DFT results

| compound | symmetry | system | theory | superconducting critical temperature T$_{c}$ from the isotropic Eliashberg equations [K] |
|---|---|---|---|---|
| V$_{3}$Ti$_{2}$C$_{5}$ | R$\bar{3}$m | spin-orbit: if heavy | isotropic Eliashberg theory in r²SCAN | 15.9 |